formula  symmetry  case  functional  remark  result
o-HfO2  Pca21  W atom occupying a Hf lattice site, net spin 2 μB at charge 0 and 3 μB at charge -1  DD-r2SCAN + one-dimensional multiphonon theory with HSE06 coupling  from an extrapolated curve; such values missed their lab check badly, and real capture can be far faster  direct multiphonon capture cross-section at 300 K (electron capture at charge 0) 3.3e-15 cm²
wurtzite AlN  -  Pd atom occupying an Al lattice site, net spin 1 μB at charge -2 and 0 μB at charge -3  HISS + one-dimensional multiphonon theory with HSE06 coupling  the carrier changes its orbital on the way; such values missed their lab check badly, and real capture can be far faster  direct multiphonon capture cross-section at 300 K (electron capture at charge -2) 2.6e-21 cm²
3C-SiC  F-43m  Mg on Si's site, net spin 3 μB at charge +1 and 2 μB at charge 0  HSE06 + one-dimensional multiphonon theory  from an extrapolated curve; such values missed their lab check badly, and real capture can be far faster  direct multiphonon capture cross-section at 300 K (hole capture at charge 0) 5.2e-15 cm²; direct multiphonon capture cross-section at 150 K (hole capture at charge 0) 7.1e-15 cm²; direct multiphonon capture cross-section at 450 K (hole capture at charge 0) 4.4e-15 cm²; direct multiphonon capture coefficient at 300 K (hole capture at charge 0) 4.6e-08 cm³/s; activation energy of the capture cross-section near 300 K (hole capture at charge 0) -0.01 eV
bixbyite In2O3  Ia-3  pair made of a Mo atom occupying an In lattice site and a vacancy on the In sublattice, on the In site with 6 O neighbours at a mean 2.18 Å and the In site with 6 O neighbours at a mean 2.19 Å, net spin 1 μB at charge +1 and 0 μB at charge 0  r2SCAN + one-dimensional multiphonon theory with HSE06 coupling  one charge is never the lowest (negative U); the host also self-traps holes; such values missed their lab check badly, and real capture can be far faster  direct multiphonon capture cross-section at 300 K (hole capture at charge 0) 6.7e-15 cm²
beta-Si3N4  P63/m  pair made of a B atom occupying a Si lattice site and a C atom occupying a Si lattice site, net spin 0 μB at charge -1 and 1 μB at charge -2  DD-r2SCAN + one-dimensional multiphonon theory with HSE06 coupling  the pair isn't bound at some charges; from an extrapolated curve; such values missed their lab check badly, and real capture can be far faster  direct multiphonon capture cross-section at 300 K (electron capture at charge -1) 1.9e-18 cm²